the gas-phase dissociative electron attachment e⁻ + MoOCl(OMe) → MoOCl⁻ + OCH3 by r2SCAN-D4//ωB97X-D3(BJ) (remark: not checked against measurements; a ground state's spin is unsure) -> thermochemical threshold energy at 0 K 2.73 eV
gas-phase dissociative ionization e⁻ + MgMeCl → MgCl⁺ + CH3 + 2 e⁻ by PBE0-D3(BJ)//ωB97X-D3(BJ) (remark: not checked against measurements) -> thermochemical threshold energy at 0 K 10.41 eV
dissociative electron capture by gaseous IrO₂H₂ to give IrO₂H + H⁻ by r2SCAN-D4//ωB97X-D3(BJ) (remark: not checked against measurements) -> thermochemical threshold energy at 0 K 1.35 eV
the gas-phase ion-pair formation e⁻ + SF2Cl → SFCl⁺ + F⁻ + e⁻ by B2GP-PLYP-D3(BJ)//ωB97X-D3(BJ) (remark: not checked against measurements) -> thermochemical threshold energy at 0 K 8.33 eV
ion-pair production in the gas phase (e + Nb(SH)₅ → Nb(SH)₄⁺ + SH⁻ + e) by B2GP-PLYP-D3(BJ)//ωB97X-D3(BJ) (remark: not checked against measurements) -> thermochemical threshold energy at 0 K 7.15 eV
gas-phase electron-impact dissociative ionization e + GeCl₃(NC₄H₈) → GeCl₃⁺ + NC₄H₈ + 2e, ligand: pyrrolidino by r2SCAN-D4//ωB97X-D3(BJ) (remark: not checked against measurements) -> thermochemical threshold energy at 0 K 11.31 eV
dissociative electron capture by gaseous CaCl₂ to give CaCl + Cl⁻ by CCSD(T)//ωB97X-D3(BJ) (remark: not checked against measurements) -> thermochemical threshold energy at 0 K 1.45 eV
gas-phase dissociative ionization e⁻ + Co(CO)(NO)(SMe2) → Co(CO)(NO)⁺ + Me2S + 2 e⁻ by ωB97M-V//ωB97X-D3(BJ) (remark: not checked against measurements; spin-contaminated) -> thermochemical threshold energy at 0 K 8.36 eV
the gas-phase dissociative ionization e⁻ + AlMe3(AsH3) → AlMe2(AsH3) + CH3⁺ + 2 e⁻ by r2SCAN-D4//ωB97X-D3(BJ) (remark: not checked against measurements) -> thermochemical threshold energy at 0 K 13.37 eV
gas-phase dissociative ionization e⁻ + RhCp(NCMe) → Rh(NCMe)⁺ (rearranged) + Cp + 2 e⁻, NCMe: acetonitrile by PBE0-D3(BJ)//ωB97X-D3(BJ) (remark: not checked against measurements) -> thermochemical threshold energy at 0 K 9.25 eV
the gas-phase ion-pair formation e⁻ + WFCl2 → WFCl⁺ + Cl⁻ + e⁻ by CCSD(T)//ωB97X-D3(BJ) (remark: not checked against measurements) -> thermochemical threshold energy at 0 K 8.89 eV
gas-phase dissociative electron attachment e⁻ + BH2(OtBu) → BH(OtBu) + H⁻ by B2GP-PLYP-D3(BJ)//ωB97X-D3(BJ) (remark: not checked against measurements) -> thermochemical threshold energy at 0 K 3.80 eV
gas-phase dissociative electron attachment e⁻ + InMeI2 → InMeI⁻ + I by PBE0-D3(BJ)//ωB97X-D3(BJ) (remark: not checked against measurements) -> thermochemical threshold energy at 0 K 0.69 eV
gas-phase electron-impact dissociative ionization e + ZnCl₂(PH₃) → ZnCl₂⁺ + PH₃ + 2e by B2GP-PLYP-D3(BJ)//ωB97X-D3(BJ) (remark: not checked against measurements) -> thermochemical threshold energy at 0 K 12.14 eV
gas-phase dissociative ionization e⁻ + Mo(O)MeCl → MoMeCl⁺ + O + 2 e⁻ by B2GP-PLYP-D3(BJ)//ωB97X-D3(BJ) (remark: not checked against measurements) -> thermochemical threshold energy at 0 K 14.89 eV
gas-phase dissociative ionization e⁻ + n-C4F9 → C2F5⁺ + C2F4 + 2 e⁻, parent molecule: nonafluorobutyl radical by B2GP-PLYP-D3(BJ)//ωB97X-D3(BJ) (remark: not checked against measurements) -> thermochemical threshold energy at 0 K 10.81 eV
gas-phase EI fragmentation HCNH + e⁻ → [HNC]⁺ + H + 2e⁻, parent molecule: iminomethyl radical by PBE0-D3(BJ)//ωB97X-D3(BJ) (remark: not checked against measurements) -> thermochemical threshold energy at 0 K 13.52 eV
gas-phase dissociative ionization e⁻ + Zn(Me-amd)2 → Zn(Me-amd) + Me-amd⁺ (rearranged) + 2 e⁻, Me-amd: N,N'-dimethylacetamidinato by B2GP-PLYP-D3(BJ)//ωB97X-D3(BJ) (remark: not checked against measurements) -> thermochemical threshold energy at 0 K 11.91 eV
gas-phase ion-pair formation e⁻ + InMe2(SiCl3) → InMe2⁺ + SiCl3⁻ + e⁻ by r2SCAN-D4//ωB97X-D3(BJ) (remark: not checked against measurements) -> thermochemical threshold energy at 0 K 5.77 eV
gas-phase dissociative electron attachment e⁻ + ScMe2(OH) → ScMe(OH) + CH3⁻ by PBE0-D3(BJ)//ωB97X-D3(BJ) (remark: not checked against measurements) -> thermochemical threshold energy at 0 K 2.89 eV
gas-phase dissociative ionization e⁻ + AlH3(NEtMe2) → AlH2(NEtMe2)⁺ + H + 2 e⁻ by CCSD(T)//ωB97X-D3(BJ) (remark: not checked against measurements) -> thermochemical threshold energy at 0 K 8.82 eV
gas-phase dissociative ionization e⁻ + AlH2(SiMe3) → AlH2 + SiMe3⁺ + 2 e⁻ by ωB97M-V//ωB97X-D3(BJ) (remark: not checked against measurements) -> thermochemical threshold energy at 0 K 9.03 eV
gas-phase dissociative electron attachment e⁻ + MeOCH2CH2OMe → CH3OCH2CH2OCH2 + H⁻, parent molecule: 1,2-dimethoxyethane by PBE0-D3(BJ)//ωB97X-D3(BJ) (remark: not checked against measurements) -> thermochemical threshold energy at 0 K 3.34 eV
the gas-phase ion-pair formation e⁻ + B2(OH)4 → HOBB(OH)2⁺ + OH⁻ + e⁻, parent molecule: tetrahydroxydiboron by r2SCAN-D4//ωB97X-D3(BJ) (remark: not checked against measurements; a structure keeps a stray imaginary mode) -> thermochemical threshold energy at 0 K 10.79 eV